Simulation summary

Crystal & Space group & System & Method & Remark & ²⁷Al isotropic hyperfine coupling constant [MHz] & ²⁷Al anisotropic hyperfine constant b (A∥ = a + 2b) [MHz] \\
\hline
wurtzite aluminum nitride & P63mc & point defect Fe_Al, charge -1, spin 2, about Cs symmetry, nucleus: Al with 4 N at 1.84 to 1.91 Å, 3.09 Å from the atom with the most spin & DD-PBE0 on HSE06 geometries & the isotropic part lacks core polarization & 2.08 & 0.63 \\